Computed values

crystal	space group	case	method	remark	result
monoclinic O2Zr	P21/c, no. 14	defect pair of niobium at the zirconium position and silicon at the zirconium position, charge -1, C1 symmetry, local vibrational mode: the highest of 2, mainly a stretch of O-Si	RPBE at r2SCAN's lattice	its lab check passed, but had no case like this	harm. freq. 910 cm-1
H atom in an interstitial position near the boundary between orthorhombic Hf0.5Zr0.5O2(100) and amorphous SiO2	-	d = 2.8 Å from interface 2 into a-SiO2, bonding: 1 O (q = +1), 1 Si + 1 Zr (q = -1)	TASK	one site in one model; shallow levels aren't counted; its depth differs with its charge	lowest-energy charge state with the Fermi level at the valence-band maximum of orthorhombic Hf0.5Zr0.5O2 1 e; stable charge state with the Fermi level at the CBM of orthorhombic Hf0.5Zr0.5O2 -1 e
TiBr4 + N2H4 → Ti(NH2NH)Br3 + HBr (gas-phase protonolysis)	-	-	transition-state theory with Eckart tunneling on ωB97M-V//ωB97X-D3(BJ)	this method missed its lab check on rates; one step's saddle wasn't found in DFT	log10 of the reaction efficiency k/k_coll at 100 °C in the high-pressure limit -3.5; log10 of the reaction efficiency k/k_coll at 200 °C in the high-pressure limit -3.8; log10 of the reaction efficiency k/k_coll at 300 °C in the high-pressure limit -3.9; log10 of the reaction efficiency k/k_coll at 400 °C in the high-pressure limit -4.0
MoP	P-6m2, no. 187	suspended 1.18 nm diameter [0001]-oriented nanowire, wire stoichiometry Mo12P12, 24 atoms in the 1D unit cell, temperature 300 K, axial current flow	PBEsol + non-self-consistent spin-orbit coupling on rescaled r2SCAN geometries	not checked against measurements	ballistic-limit conductance (chemical potential shift Δμ = -0.2 eV) 12.6 G₀; ballistic-limit conductance (chemical potential shift Δμ = -0.1 eV) 9.78 G₀; ballistic-limit conductance (chemical potential shift Δμ = +0.1 eV) 9.66 G₀; ballistic-limit conductance (chemical potential shift Δμ = +0.2 eV) 10.3 G₀
interstitial C near the interface of SiO2 on 4H-SiC(1-100)	-	0.2 Å into the 4H-SiC from interface 1, bonded to 1 C + 1 O at charge +2, bonded to 1 C + 1 O + 1 Si at charge -4, Fermi level at the VBM of 4H-SiC, against graphite	HSE	one site in one model; includes a wider rearrangement of the stack; its depth differs with its charge; not checked against measurements	formation energy (q = +2) -0.08 eV; formation energy (q = -1) 4.00 eV; formation energy (q = -2) 7.47 eV
gas-phase reaction CuF → Cu + F	-	-	a collision-limit estimate on ωB97M-V//PBE0-D3(BJ)	not checked against measurements	log10 of the upper-bound first-order rate constant (s⁻¹) in the high-pressure limit at 200 °C -30.5; log10 of the upper-bound first-order rate constant (s⁻¹) in the high-pressure limit at 300 °C -22.6; log10 of the upper-bound first-order rate constant (s⁻¹) in the high-pressure limit at 400 °C -17.0
SiHOH* → SiOH* + H* on the Mo/Si-terminated (110) surface of tetragonal MoSi2	-	-	rev-vdW-DF2	this method missed its lab check	activation barrier relative to the adsorbed reactant 0.67 eV
the gas-phase dissociative ionization e⁻ + SiH3(NEt2) → SiH3 + NEt2⁺ (rearranged) + 2 e⁻	-	-	r2SCAN-D4//ωB97X-D3(BJ)	not checked against measurements	0 K thermochemical threshold energy 8.64 eV
reaction CpH* → (Cp)* + H* on Si-terminated MnP-type RhSi(011) (axes b < a < c)	-	-	harmonic transition-state theory on optB88-vdW//rev-vdW-DF2	the same calculation in rev-vdW-DF2 missed its lab check on barriers	base-10 logarithm of the forward reaction rate constant in s⁻¹ at 200 °C 2.9; base-10 logarithm of the forward reaction rate constant in s⁻¹ at 300 °C 4.7; base-10 logarithm of the forward reaction rate constant in s⁻¹ at 400 °C 6.1; log10 of the backward rate constant in site⁻¹ s⁻¹ at 300 °C and unit coverages 6.1; log10 γ at 300 °C, γ = reaction probability per gas-surface collision 0.0
amorphous SiO2 with 4.1 F per nm²	-	ligand transfer F* + Hhfac → hfac* + HF, which hands hfac to a top Si atom (originally bonded to 3 O and 1 F), 1.45 nm² cell	r2SCAN+rVV10	one patch of a glass that a learned potential made	Bader charge on the reacting Si atom in the transition state 3.38 e; Bader charge on the reacting F atom in the transition state -0.80 e; Bader charge on the reacting H atom in the transition state 0.69 e
Si(111) with one H on each top Si atom	-	etch step (*Si)3SiF + HF(g) → (*Si)2SiF2 + *SiH (HF breaking the Si-Si back bond), surface area of 1.15 nm² per cell	transition-state theory on ωB97M-V//r2SCAN+rVV10 with a CCSD(T) cluster correction	r2SCAN+rVV10 missed its lab check on barriers	base-10 logarithm of the forward rate per unoccupied site in s⁻¹, from the gas at 1 Torr, 25 °C -27.7; base-10 logarithm of the forward rate per unoccupied site in s⁻¹, from the gas at 1 Torr, 250 °C -14.5; base-10 logarithm of the forward rate per unoccupied site in s⁻¹, from the gas at 1 Torr, 600 °C -7.4; log10 of the rate constant (s⁻¹) from the adsorbed state at 25 °C -22.2; log10 of the rate constant (s⁻¹) from the adsorbed state at 250 °C -7.6
N2H4 adsorbed on Mo(110) precovered with 1.7 (CH3)3CN per nm²	-	1.75 nm² cell	r2SCAN+rVV10//rev-vdW-DF2	the same calculation in rev-vdW-DF2 missed its lab check on clean surfaces; the clean surface's cell may differ in width	ΔΔE_ads vs. clean surface (positive = weaker binding) 0.11 eV